{"compound": "HgSbP", "space_group": "P3m1", "system": "silicon-on-phosphorus substitution (Si_{P}), 1 in 24", "method": "DFT (PBEsol)", "substitution energy E_sub [eV]": 0.23}
{"compound": "Zr2Ag", "space_group": "I4/mmm", "system": "In substituting for Ag, 20% In", "method": "DFT (PBEsol)", "unit-cell edge length a [Å]": 3.087, "lattice parameter c [Å]": 12.95, "average distance from the dopant site to its 12 nearest neighbors [Å]": 3.061, "relative change in volume per atom [%]": 0.350}
{"compound": "BaMnS₂O₈", "space_group": "P321", "system": "neutral oxygen interstitial (Oᵢ), 36-atom cell, from the pure elements", "method": "DFT (r2SCAN)", "defect formation energy [eV]": 2.16}
{"compound": "HfTe", "space_group": "P4/nmm", "method": "MS0", "DOS near EF (about ±0.2 eV) [states/eV per atom]": 0.596, "average electron speed at the Fermi level [10⁵ m/s]": 3.365}
{"compound": "LaAt₃", "space_group": "Cmcm", "system": "2D slab, 1 layer", "method": "GAM", "remark": "doubtful: it includes the strain energy of another functional's geometry", "enthalpy of formation [eV/atom]": -1.40}
{"compound": "CaPd₂Sn", "system": "thin (001)-oriented layer, about 11 Å thick (on the ordered crystal's own axes), with Mg for the outermost Ca", "method": "DFT (PBEsol)", "DOS near EF (about ±0.2 eV) [states/eV per atom]": 0.432}
{"compound": "CePdGa₆", "space_group": "P4/mmm", "system": "germanium-on-gallium substitution (Ge_{Ga}) (next to 5 Ga), 1 in 24", "method": "DFT (PBEsol)", "unit-cell edge length a [Å]": 4.336, "lattice parameter c [Å]": 7.800, "average distance from the dopant site to its 5 nearest neighbors [Å]": 2.552, "relative change in volume per atom [%]": 0.359}
{"compound": "Mg₄IrCu(101) slab", "space_group": "P4/mmm", "system": "9.1 Å film", "method": "DFT (r2SCAN)", "work function [eV]": 3.17}
{"compound": "Ni₅Cu(101) slab", "space_group": "P4/mmm", "system": "4.8 Å film", "method": "DFT (r2SCAN)", "DOS near EF (about ±0.2 eV) [states/eV per atom]": 0.729, "spin polarization near the Fermi level [%]": -55.37, "maximum atom-resolved spin moment [μ_B]": 0.923}
{"compound": "Ca₃ZnMnO₆", "space_group": "R3̄c", "system": "magnesium-on-zinc substitution (Mg_{Zn}), 1 in 4", "method": "HISS", "remark": "not the ground state", "calculated largest spacing between adjacent energy levels near the Fermi level [eV]": 4.880, "calculated highest occupied to lowest unoccupied eigenvalue gap [eV]": 4.880, "net magnetic moment of the simulation cell (spin only) [μ_B]": 12, "maximum atom-resolved spin moment [μ_B]": 2.782}
{"compound": "CaYO₄", "space_group": "Cm", "method": "SOGGA", "DOS near EF (about ±0.2 eV) [states/eV per atom]": 0.860}
{"compound": "MgZr₃N", "space_group": "Cmcm", "system": "titanium-on-zirconium substitution (Ti_{Zr}) (15-fold site), 1 in 18", "method": "PET-MAD-S 1.6 (machine-learned potential)", "substitution energy E_sub [eV]": 0.35}